Crystal  Theory  Remark  Result
Pbam Y4C5(110) on Fd-3m Si(111)  r²SCAN+rVV10  this method failed a lab check: work of separation  separation work 2.57 J m-2
Al(110) grown on Zr₃Te(110)  r²SCAN+rVV10  -  separation work 3.86 J m-2; minimum atom–atom distance between film and substrate 2.74 Å; V_CPD 0.689 eV
CsF(110) grown on RbO(001)  r²SCAN+rVV10  -  separation work 0.522 J m-2; minimum atom–atom distance between film and substrate 2.82 Å; interfacial dipole 0.508 eV
hexagonal BN(0001) grown on WSe₂(0001)  r²SCAN+rVV10  -  separation work 0.354 J m-2; minimum atom–atom distance between film and substrate 3.47 Å; interfacial dipole -0.211 eV
GaAs(110) grown on Ba₃MgNb₂O₉(112̄0)  r²SCAN+rVV10  -  separation work 0.955 J m-2; minimum atom–atom distance between film and substrate 1.95 Å; interfacial dipole 1.63 eV
CaTiO₃(001) grown on trigonal Si₃N₄(101̄0)  r²SCAN+rVV10  -  separation work 3.55 J m-2; minimum atom–atom distance between film and substrate 1.65 Å; interfacial dipole -3.39 eV
orthorhombic CaSnO₃(001) grown on SnO₂(100)  r²SCAN+rVV10  -  separation work 2.22 J m-2; minimum atom–atom distance between film and substrate 2.03 Å; interfacial dipole -2.11 eV
hexagonal BN(0001) grown on Ho₂O₂Se(0001)  r²SCAN+rVV10  -  separation work 0.382 J m-2; minimum atom–atom distance between film and substrate 3.11 Å; interfacial dipole -0.301 eV
TaS₂(0001) grown on NiGe(001)  r²SCAN+rVV10  -  separation work 1.13 J m-2; minimum atom–atom distance between film and substrate 2.32 Å; V_CPD 1.48 eV
Cr(111) grown on NiAl(111), coincidence cell 4  r²SCAN+rVV10  -  separation work 5.58 J m-2; minimum atom–atom distance between film and substrate 2.50 Å; V_CPD -0.753 eV
PrPt₂(110) grown on Si(110)  r²SCAN+rVV10  this method failed a lab check: work of separation  separation work 3.11 J m-2
HfSe₂(0001) grown on Ta₂O₅(110)  r²SCAN+rVV10  -  separation work 0.413 J m-2; minimum atom–atom distance between film and substrate 2.91 Å; interfacial dipole -0.896 eV
Fe(100) grown on Ca₄Bi₂O(001)  r²SCAN+rVV10  this method failed a lab check: work of separation  separation work 1.15 J m-2
Ti₃Al(101̄0) grown on FeF₂(101)  r²SCAN+rVV10  this method failed a lab check: work of separation  separation work 2.46 J m-2
Pnma Ca3SiO(110) on F-43m BeS(111)A, fit 3  r²SCAN+rVV10  -  separation work 0.972 J m-2; minimum atom–atom distance between film and substrate 2.17 Å; interfacial dipole -0.523 eV
TiO₂(110) [P4₂/mnm] grown on CdGeAs₂(101)  r²SCAN+rVV10  -  separation work 0.449 J m-2; minimum atom–atom distance between film and substrate 2.33 Å; interfacial dipole 0.390 eV